Within r2SCAN+rVV10, rhombohedral InMgAs (space group R3̄m, No. 166) is found to have a band centre from the Fermi level (filled shells, As 4p) of -3.05 eV.